asymmetric 35.4° grain boundary (1 -4 1)/(-11 -4 5) (Σ27) in CsCl-type RhAl
functional: RPBE
remark: not checked against measurements
EGB: 1.49 J/m²

asymmetric 61.9° grain boundary (1 -5 5)/(-7 -1 1) (Σ17) in CsCl-type OsAl
functional: r²SCAN
remark: not checked against measurements
EGB: 1.46 J/m²

(30-31)[1-210] STGB in hcp Os
functional: r²SCAN
remark: this method missed its lab check
EGB: 2.16 J/m²
interfacial excess volume per unit area: 0.20 Å

the Σ97 (940)[001] symmetric tilt grain boundary in fcc Al
functional: PBEsol
remark: the same calculation in r2SCAN missed its lab check
EGB: 0.603 J/m²

Σ51 (551)[1-10] symmetric tilt grain boundary in diamond-cubic Ge
functional: r²SCAN
remark: not checked against measurements
EGB: 0.410 J/m²
grain boundary excess volume per unit area: 0.04 Å

Σ59 (3 3 10)[1-10] symmetric tilt grain boundary in bcc W
functional: PBEsol
remark: the same calculation in r2SCAN missed its lab check
EGB: 2.672 J/m²

Σ5 (210)[001] symmetric tilt grain boundary in rock-salt MgO
functional: r²SCAN
remark: not checked against measurements
EGB: 1.555 J/m²
grain boundary excess volume per unit area: 1.00 Å

the Σ11 (113)[1-10] symmetric tilt grain boundary in bcc Mo
functional: PBEsol
remark: the same calculation in r2SCAN missed its lab check
EGB: 1.975 J/m²

(214) twin boundary in MoSi2 with the C11b structure
functional: r²SCAN
remark: not checked against measurements
EGB: 2.157 J/m²
interfacial excess volume per unit area: 0.28 Å

the Σ3 (110) twist grain boundary in rock-salt TiN
functional: r²SCAN
remark: not checked against measurements
EGB: 2.566 J/m²
interfacial excess volume per unit area: 0.82 Å

(10-11) twin boundary in WC-type TaN
functional: RPBE
remark: not checked against measurements
EGB: 1.386 J/m²

the (31-43) twin boundary in hcp Hf
functional: RPBE
remark: the same calculation in r2SCAN missed its lab check; may depend on the cell's size; the boundary is a wide layer
EGB: 0.855 J/m²

the (10-15)[1-210] symmetric tilt grain boundary in hcp Re
functional: r²SCAN
remark: this method missed its lab check; may depend on the cell's size
EGB: 1.62 J/m²
interfacial excess volume per unit area: 0.08 Å

[1-100] symmetric tilt grain boundary with (33-65) boundary plane in hcp Ru
functional: RPBE
remark: the same calculation in r2SCAN missed its lab check
EGB: 1.730 J/m²

Σ83 (119)[1-10] symmetric tilt grain boundary in fcc Cu
functional: r²SCAN
remark: this method missed its lab check; may depend on the cell's size
EGB: 0.722 J/m²
interfacial excess volume per unit area: 0.17 Å

the asymmetric 8.9° tilt grain boundary about [111], (0 1 -1)/(1 5 -6) in fcc Ir
functional: PBEsol
remark: not checked against measurements
EGB: 1.53 J/m²